DFT results

r2SCAN run on AlF3 in Pm-3m, (100)-oriented surface, terminated by a half layer of F over AlF2 finished: displacement of surface fluorine atoms away from the middle of the slab = 0.05 Å
r2SCAN run on BeZn4S5 in I-4m2, (1110)-oriented surface, terminated by BeZn4S5 over BeZn4S5 finished: displacement of surface zinc atoms away from the middle of the slab = -0.39 Å, displacement of surface beryllium atoms away from the middle of the slab = -0.53 Å